Simulation summary

According to HSE06 hybrid DFT, tetragonal As1 Rb1 Zn1 (P4/nmm, tetragonal) (lattice fixed to that of KZnAs) has a theoretical band gap of 0.58 eV.

According to r2SCAN meta-GGA, orthorhombic Ag1 Cs3 F4 (Immm, orthorhombic) has a mean electron mass of 0.65 electron masses.

According to r2SCAN meta-GGA, trigonal Cd4 S7 Se1 Zn4 (P3m1, trigonal) (lattice fixed to that of Mg4Zn4S7Se) has a mean distance to the nearest neighbour of 2.360 Å and a mean distance from the Cd site to its 4 nearest neighbours of 2.488 Å.

At the WC level, tetragonal As3 Cs2 Mg4 Na2 Sb1 (I4mm, tetragonal) shows a volume of 30.0 Å³ per atom.

According to PET-OMat-S (machine-learned potential), FeCo5Te6 (R-3) has a transverse speed of sound in a polycrystal of 2.391 km/s and an elastic Debye temperature of 305.6 K.

At the DFT (PBEsol) level, trigonal N2 Si1 Zn1 (P3m1, trigonal) ([11-20] axis strained uniaxially by +0.75%) shows a volume of 10.5 Å³ per atom.

According to vdW-DF-cx, rhombohedral Ir1 Rb1 S2 (R-3m, rhombohedral) (remark: without LO-TO splitting) has a top optical phonon of 347 cm⁻¹.

According to r2SCAN meta-GGA, trigonal Hg1 Mn3 Se2 Te2 (P3m1, trigonal) (remark: not the ground state; without LO-TO splitting) has a top optical phonon of 222 cm⁻¹.

According to DD-RSH-CAM, monoclinic Lu1 Nb1 O4 (P2/c, monoclinic) has a theoretical band gap of 6.17 eV.

According to MACE-MPA-0 (machine-learned potential), rhombohedral Au1 Cd2 Zn3 (R-3m, rhombohedral) has a shear modulus (Hill average) of 22.70 GPa, a Young's modulus (Hill average) of 61.75 GPa, an elastic constant C11 of 94.36 GPa, an elastic constant C12 of 51.91 GPa, an elastic constant C13 of 64.70 GPa and an elastic constant C33 of 121.9 GPa.

According to r2SCAN meta-GGA, rhombohedral Co2 Y1 Zn1 (R3m, rhombohedral) (remark: doubtful; without LO-TO splitting) has a top optical phonon of 286 cm⁻¹.

According to r2SCAN meta-GGA, rhombohedral ordered Mg0.8Zn0.2O (R-3m, rhombohedral) has a lattice constant a of 2.979 Å, a lattice constant c of 36.46 Å, a density of 4.313 g/cm³, a mean distance to the nearest neighbour of 2.100 Å, a shortest distance from Mg to its first shell of neighbours of 2.088 Å and a longest distance from Mg to its first shell of neighbours of 2.103 Å.

At the SOGGA level, chalcopyrite BeSiN2 (I-42d, tetragonal) (remark: without LO-TO splitting) shows a top optical phonon of 887 cm⁻¹.

At the DFT (PBEsol) level, tetragonal Cd1 Na2 Se4 Si1 (I-4, tetragonal) shows a lowest optical phonon at the zone centre (negative if imaginary) of 38.04 cm⁻¹, a mean electronic relative permittivity of 5.194, a long-wavelength refractive index (mean over directions) of 2.279 and a birefringence (extraordinary less ordinary index) of 0.011.

At the DFT (PBEsol) level, tetragonal Al4 As4 B1 Sb1 (I-4m2, tetragonal) (shear strain of +4.5% between the [100] and [001] directions) shows a lowest optical phonon at the zone centre (negative if imaginary) of 52.56 cm⁻¹.

According to SevenNet-l3i5 (machine-learned potential), triclinic Ba4 S5 Se3 Si2 (P1, triclinic) has a shear modulus (Hill average) of 9.69 GPa, a Young's modulus (Hill average) of 25.57 GPa, a highest zone-centre vibration of the computed cell of 499.3 cm⁻¹, an energy of mixing from Ba2SiSe4 and Ba2SiS4 in the P21/m structure of 12.00 meV/atom, a Poisson's ratio (Hill average) of 0.319 and a longitudinal speed of sound in a polycrystal of 2.997 km/s.